Simulation summary

Ru2YGe2 (I4/mmm, #139) | r2SCAN+rVV10 | ρ 8.29 g/cm3 | formation energy with respect to competing phases -81 meV atom⁻¹ | atomisation energy per atom 5.88 eV atom⁻¹ | electronic density of states at the Fermi level N(E_F) 0.45 per eV per atom
PtHo2 (Pnma, #62) | r2SCAN | ρ 11.94 g/cm3 | formation energy with respect to competing phases -25 meV atom⁻¹ | electronic density of states at the Fermi level N(E_F) 0.88 per eV per atom
Mo9Ge (R-3m, #166) | r2SCAN | ρ 10.05 g/cm3 | atomisation energy per atom 5.45 eV atom⁻¹ | electronic density of states at the Fermi level N(E_F) 0.529 per eV per atom
AgYS2 (Pm, #6) | r2SCAN | ρ 5.04 g/cm3 | atomisation energy per atom 4.74 eV atom⁻¹
Ga2In2Pt6B (R-3m, #166) | r2SCAN | ρ 13.65 g/cm3 | formation energy with respect to competing phases 36 meV atom⁻¹ | atomisation energy per atom 5.16 eV atom⁻¹ | electronic density of states at the Fermi level N(E_F) 0.30 per eV per atom
KCaBi2O6 (Pmc21) | PBEsol | ρ 6.81 g/cm3 | electronic density of states at the Fermi level N(E_F) 0.14 per eV per atom
MnCl2 (P-3m1) | r2SCAN+U | ρ 2.87 g/cm3 | formation energy with respect to competing phases -527 meV atom⁻¹ [measured: MnCl2 (hexagonal, R-3m): density = 2.98 g/cm³ (298 K)]
AuPt4Si (I4/mcm, #140) | r2SCAN | ρ 18.17 g/cm3 | atomisation energy per atom 5.37 eV atom⁻¹ | electronic density of states at the Fermi level N(E_F) 0.423 per eV per atom
MgZnCr2O8 (C2/m) | r2SCAN | ρ 3.71 g/cm3 | formation energy with respect to competing phases 0 meV atom⁻¹ | atomisation energy per atom 4.77 eV atom⁻¹
Y6Lu2N7 (Fm-3m, #225) | r2SCAN+rVV10 | ρ 7.13 g/cm3 | formation energy with respect to competing phases 37 meV atom⁻¹ | atomisation energy per atom 6.48 eV atom⁻¹ | electronic density of states at the Fermi level N(E_F) 0.15 per eV per atom
KCs2HF2 (I4/mmm, #139) | r2SCAN+rVV10 | ρ 3.80 g/cm3 | formation energy with respect to competing phases 26 meV atom⁻¹ | atomisation energy per atom 3.13 eV atom⁻¹
LiSrHfPd (P4/nmm) | r2SCAN | ρ 6.47 g/cm3 | formation energy with respect to competing phases 80 meV atom⁻¹ | electronic density of states at the Fermi level N(E_F) 0.45 per eV per atom
cubic Laves phase Ir2Ca | r2SCAN | ρ 13.23 g/cm3 | atomisation energy per atom 5.96 eV atom⁻¹ | electronic density of states at the Fermi level N(E_F) 0.595 per eV per atom
TbScCl6 (P42nm) | r2SCAN+rVV10 | ρ 3.23 g/cm3 | formation energy with respect to competing phases 40 meV atom⁻¹
NiPrAs2 (Cmme, #67) | r2SCAN | ρ 7.23 g/cm3 | formation energy with respect to competing phases 52 meV atom⁻¹ | electronic density of states at the Fermi level N(E_F) 0.51 per eV per atom
NiCoFe2 (P4/mmm, #123) | PBE | ρ 8.24 g/cm3 | formation energy with respect to competing phases 82 meV atom⁻¹ | atomisation energy per atom 4.89 eV atom⁻¹ | electronic density of states at the Fermi level N(E_F) 1.30 per eV per atom
NOF (nitrosyl fluoride) (R-3m, #166) | r2SCAN+D4 | ρ 1.81 g/cm3 [measured: NOF (solid): density = 1.719 g/cm³]
Sr7Ni5Ga2O20 (C2) | r2SCAN | ρ 5.52 g/cm3 | formation energy with respect to competing phases 36 meV atom⁻¹ | atomisation energy per atom 4.98 eV atom⁻¹
BiRh3Sc2 (P4/mmm, #123) | r2SCAN+rVV10 | ρ 9.66 g/cm3 | atomisation energy per atom 5.43 eV atom⁻¹ | electronic density of states at the Fermi level N(E_F) 0.49 per eV per atom
Sr3BN3 (P4/mmm, #123) | r2SCAN | ρ 4.27 g/cm3 | formation energy with respect to competing phases -38 meV atom⁻¹ | atomisation energy per atom 4.82 eV atom⁻¹
MoNbCuS4 (Pmm2, #25) | r2SCAN | ρ 4.67 g/cm3 | atomisation energy per atom 4.89 eV atom⁻¹
ZrOSe (P4/nmm, #129) | r2SCAN | ρ 6.86 g/cm3 | atomisation energy per atom 6.28 eV atom⁻¹
SnRh3B (Pm-3m, #221) | r2SCAN | ρ 10.47 g/cm3 | formation energy with respect to competing phases 57 meV atom⁻¹ | atomisation energy per atom 5.55 eV atom⁻¹ | electronic density of states at the Fermi level N(E_F) 0.30 per eV per atom
IrNiLa2 (Fm-3m, #225) | r2SCAN | ρ 9.72 g/cm3 | atomisation energy per atom 5.36 eV atom⁻¹ | electronic density of states at the Fermi level N(E_F) 0.55 per eV per atom
CeB2 (P6/mmm, #191) | PBE | ρ 7.26 g/cm3 | formation energy with respect to competing phases 31 meV atom⁻¹ | atomisation energy per atom 6.12 eV atom⁻¹ | electronic density of states at the Fermi level N(E_F) 0.72 per eV per atom
Ca(PF6)2 (calcium hexafluorophosphate) (R-3, #148) | r2SCAN | ρ 2.74 g/cm3 | formation energy with respect to competing phases 10 meV atom⁻¹ | atomisation energy per atom 4.38 eV atom⁻¹
Li4SiTe2S2 (Pnma, #62) | r2SCAN | ρ 3.07 g/cm3 | formation energy with respect to competing phases 21 meV atom⁻¹ | atomisation energy per atom 3.45 eV atom⁻¹
Mg2AlO5B (Pbam, #55) | r2SCAN | ρ 3.44 g/cm3 | formation energy with respect to competing phases 2 meV atom⁻¹ | atomisation energy per atom 6.07 eV atom⁻¹
In2NiLa (Cmcm, #63) | r2SCAN | ρ 7.80 g/cm3 | formation energy with respect to competing phases 16 meV atom⁻¹ | atomisation energy per atom 3.86 eV atom⁻¹ | electronic density of states at the Fermi level N(E_F) 0.60 per eV per atom
Ru2Co3Y2B4 (Fmmm, #69) | PBE | ρ 7.27 g/cm3 | formation energy with respect to competing phases 41 meV atom⁻¹ | atomisation energy per atom 6.11 eV atom⁻¹ | electronic density of states at the Fermi level N(E_F) 0.53 per eV per atom
L12 AlHf3 | PBE | ρ 11.44 g/cm3 | atomisation energy per atom 5.90 eV atom⁻¹ | electronic density of states at the Fermi level N(E_F) 0.82 per eV per atom
Ba2H3(BH4) (P3m1) | r2SCAN | ρ 3.70 g/cm3 | formation energy with respect to competing phases -25 meV atom⁻¹ | atomisation energy per atom 3.23 eV atom⁻¹